Crystal, Space group, Method, Remark, Formation energy [eV per atom], observed
Cr8AlIn, P-1, DFT (r2SCAN), not the ground state; doubtful, 0.32, -
trigonal Cu₂Mg₂Ba₃As₄, P3̄m1, hybrid DFT (HSE06), -, -1.00, -
triclinic Ti₂S₄Br₃Cl, P1, SevenNet-l3i5+D3(BJ) (machine-learned potential), -, -1.18, -
InAl5As6, C222, LAK, doubtful: it includes the strain energy of another functional's geometry, -0.55, -
hexagonal SnCu₂Zr, P6₃/mmc, DFT (r2SCAN), -, -0.31, -
trigonal Ga₂SbN₂As, P3m1, DFT (r2SCAN), -, 0.21, -
tetragonal Mo₂TiNb₂, I4/mmm, hybrid DFT (HSE06), doubtful: it includes the strain energy of another functional's geometry, 0.01, -
orthorhombic Al₆Os₂FeTi₂Hf, Imm2, AM05, -, -0.45, -
trigonal Zn₃STe₂, P3̄m1, MS-B86bl, -, -0.17, -
triclinic Ga₂MgTe₃Se, P1, DFT (r2SCAN), -, -0.67, -
cubic TaAlCa₂O₆, Fm3̄m, SCAN+rVV10, -, -3.42, -
L10 NiPt, P4/mmm, DFT-PBEsol, -, -0.09, "Pt0.5Ni0.5 (alloy, Fm-3m): formation enthalpy = -9.264 kJ/mol (298 K, solid solution, from solid Pt and Ni)"
tetragonal SnInCu₂Pd₂, I4mm, vdW-DF2, -, -0.18, -
rhombohedral Zn₂CdMgO₄, R3m, DFT-PBEsol, -, -1.61, -
hexagonal IrLaP, P6₃/mmc, SCAN, -, -1.30, -
K2NaBi, F-43m, DFT-PBEsol, -, -0.38, -